crystal, case, theory, remark, quadrupole coupling eQVzz/h of ⁵³Cr [MHz]
Si-I, "substitutional Zn atom paired with Cr at an interstitial site, charge 0, spin 2, about Cs symmetry, nucleus: Cr with 1 Zn at 2.45 Å and 9 Si at 2.54 to 2.84 Å, part of the defect and with the most spin", DD-PBE0 on HSE06 geometries, not checked against measurements, 12.2